First-principles data

Calculations on the reaction O-Ta(NMe2)2(OH)2* + H2O → O-Ta(NMe2)(OH)3* + HNMe2 (co-reactant's ligand exchange; following O-H* + Ta(NMe2)5 → O-Ta(NMe2)4* + HNMe2 and then O-Ta(NMe2)4* + H2O → O-Ta(NMe2)3(OH)* + HNMe2 and then O-Ta(NMe2)3(OH)* + H2O → O-Ta(NMe2)2(OH)2* + HNMe2; the grafted Ta is bonded to one O and one OH of the surface) on α-cristobalite SiO2(101) with a single-silanol density of 4.9 nm⁻² (1.63 nm² supercell) with HSE06-D3(BJ)//r2SCAN+rVV10 (remark: not checked against measurements) yield a binding energy of the reactant to the surface (negative if bound) of -0.74 eV, a ΔE_rxn (separated reactants → separated products) of -0.07 eV, an E_rxn at the preferred site among those considered (non-interacting reactants to non-interacting products) of -0.38 eV, a reaction energy ΔE_r before product desorption, referenced to the separated reactants of -1.38 eV and a ΔE for desorption of the volatile product of 1.31 eV.
Calculations on the reaction CH3(g) + H* → CH4(g) (abstraction by a radical) at a surface Ge atom on hydrogen-passivated germanium (110) surface (1.36 nm² surface cell) with rev-vdW-DF2//r2SCAN+rVV10 (remark: not checked against measurements) yield an E_ads of the unreacted molecule (negative = bound) of -0.11 eV, a ΔE_rxn from the separated reactants to the separated products of -1.74 eV, an energy of the adsorbed products relative to the separated reactants, before desorption of -1.83 eV and an energy cost of desorbing the gaseous product from the surface of 0.09 eV.
With rev-vdW-DF2//r2SCAN+rVV10, we obtain for the etch step (*Si)(*SiH)2SiBr + H2O(g) → (*Si)(*SiH)SiBr(OH) + *SiH2 (H2O breaking the Si-Si chain bond) on Si(110), with one H on each top Si atom (1.25 nm² cell) (remark: not checked against measurements) an adsorption energy ΔE_ads of the unreacted species (more negative = more strongly bound) of -0.18 eV and an E(product) − E(separated reactants) of 0.68 eV.
Calculations on the ligand transfer F* + HBr → Br* + HF, which hands Br to a top Al atom (originally bonded to 2 O and 2 F) on fluorinated α-Al2O3 (0001) surface with an F coverage of 10.2 nm⁻² (1.37 nm² surface cell) with RPBE//r2SCAN+rVV10 (remark: not checked against measurements; the starting site has a lower form) yield an adsorption energy E_ads prior to reaction, with negative values for exothermic adsorption of 0.20 eV and a ΔE_rxn (separated reactants → separated products) of 0.27 eV.